Q: What does r2SCAN+rVV10 give for C$_{14}$H$_{13}$N$_3$O$_2$S (P$\bar{1}$)?
A: The mean Bader effective charge Q$_B$ of C is 0.29 e, the mean Bader effective charge Q$_B$ of H is 0.06 e, the mean Bader effective charge Q$_B$ of O is -1.17 e, the mean Bader effective charge Q$_B$ of N is -0.94 e and the mean Bader effective charge Q$_B$ of S is 0.30 e.

Task: estimate the r2SCAN+rVV10 result for β-TeI (C2/m).
Answer: mean Bader effective charge Q$_B$ of Te 0.25 e and mean Bader effective charge Q$_B$ of I -0.25 e

Q: What does DFT-r2SCAN give for AgZn$_2$ (Cm)?
A: The mean Bader effective charge Q$_B$ of Ag is -0.26 e and the mean Bader effective charge Q$_B$ of Zn is 0.13 e.

Task: estimate the DFT-r2SCAN result for ScZrCS (P$\bar{6}$m2).
Answer: mean Bader effective charge Q$_B$ of Sc 1.72 e, mean Bader effective charge Q$_B$ of Zr 1.88 e, mean Bader effective charge Q$_B$ of C -2.19 e and mean Bader effective charge Q$_B$ of S -1.41 e

Q: What does DFT-r2SCAN give for CsAc(SeO$_3$)$_2$ (C2/c)?
A: The mean Bader effective charge Q$_B$ of Cs is 0.89 e, the mean Bader effective charge Q$_B$ of Ac is 2.40 e, the mean Bader effective charge Q$_B$ of Se is 2.00 e and the mean Bader effective charge Q$_B$ of O is -1.22 e.

Q: What does DFT-r2SCAN give for Ti$_6$ZnGa$_2$ (C2/m)?
A: The mean Bader effective charge Q$_B$ of Ti is 0.62 e, the mean Bader effective charge Q$_B$ of Zn is -0.90 e and the mean Bader effective charge Q$_B$ of Ga is -1.40 e.

Task: estimate the DFT-r2SCAN result for Sc6SnS4 (Cmcm).
Answer: mean Bader effective charge Q$_B$ of Sc 1.45 e, mean Bader effective charge Q$_B$ of Sn -1.99 e and mean Bader effective charge Q$_B$ of S -1.68 e

Q: What does DFT-r2SCAN give for MnNi$_5$As (P4/mmm)?
A: The mean Bader effective charge Q$_B$ of Mn is 0.72 e, the mean Bader effective charge Q$_B$ of Ni is -0.10 e and the mean Bader effective charge Q$_B$ of As is -0.21 e.

Task: estimate the r2SCAN+rVV10 result for La$_6$NiAs$_2$ (P$\bar{6}$2m).
Answer: mean Bader effective charge Q$_B$ of La 0.87 e, mean Bader effective charge Q$_B$ of Ni -1.63 e and mean Bader effective charge Q$_B$ of As -1.78 e

Q: What does DFT-r2SCAN give for Bi$_3$AlMo$_2$O$_{12}$ (C2/c)?
A: The mean Bader effective charge Q$_B$ of Bi is 2.08 e, the mean Bader effective charge Q$_B$ of Al is 2.56 e, the mean Bader effective charge Q$_B$ of Mo is 2.74 e and the mean Bader effective charge Q$_B$ of O is -1.19 e.

Task: estimate the DFT-r2SCAN result for AcURu$_2$ (R$\bar{3}$m).
Answer: mean Bader effective charge Q$_B$ of Ac 1.51 e, mean Bader effective charge Q$_B$ of U 0.69 e and mean Bader effective charge Q$_B$ of Ru -1.10 e

Q: What does DFT-r2SCAN give for Au$_2$Sn (I4/mmm)?
A: The mean Bader effective charge Q$_B$ of Au is -0.41 e and the mean Bader effective charge Q$_B$ of Sn is 0.83 e.

Q: What does DFT-r2SCAN give for Sc3MnRu4 (P4/mmm)?
A: The mean Bader effective charge Q$_B$ of Sc is 1.48 e, the mean Bader effective charge Q$_B$ of Mn is 0.65 e and the mean Bader effective charge Q$_B$ of Ru is -1.27 e.

Q: What does DFT-r2SCAN give for Ba$_2$Mg$_6$Al (C2/m)?
A: The mean Bader effective charge Q$_B$ of Ba is 1.02 e, the mean Bader effective charge Q$_B$ of Mg is 0.05 e and the mean Bader effective charge Q$_B$ of Al is -2.31 e.

Task: estimate the DFT-r2SCAN result for Cu3PS4 (Pmn21).
Answer: mean Bader effective charge Q$_B$ of Cu 0.56 e, mean Bader effective charge Q$_B$ of P 1.23 e and mean Bader effective charge Q$_B$ of S -0.73 e

Q: What does DFT-r2SCAN give for FeNi$_4$Rh (P6/mmm)?
A: The mean Bader effective charge Q$_B$ of Fe is 0.62 e, the mean Bader effective charge Q$_B$ of Ni is -0.04 e and the mean Bader effective charge Q$_B$ of Rh is -0.47 e.